crystal	space group	system	theory	result
CsVN2	Immm	(110) surface	DFT-r2SCAN	surface formation energy 0.16 J/m²
CdInPS	R3m	-	DFT-HSE06	minimum direct CB1–CB2 splitting near the CBM (HSE06, up to 5 eV) 1.20 eV
Cs₂PbMgTe₄	Fddd	-	r²SCAN+rVV10	magnetic moment per atom 0.00 μB per atom
ScSbTe₃	Pnma	-	AMSET without the carriers' screening of phonons (r²SCAN's bands fitted to HSE06's, with spin-orbit coupling)	p-type carrier mobility at 600 K computed with AMSET 8 cm² V⁻¹ s⁻¹; AMSET-calculated p-type power factor maximized over carrier concentration at 600 K 6.9 μW/(cm K²); thermoelectric power from AMSET for 10¹⁹ holes/cm³ at 600 K 413 μV K⁻¹; peak p-type ZT at 600 K with an assumed lattice thermal conductivity 0.32; μh (AMSET, 600 K, second-best axis) 5 cm² V⁻¹ s⁻¹; polar optical phonon scattering rate of holes in the pure crystal at 600 K 226.1 per ps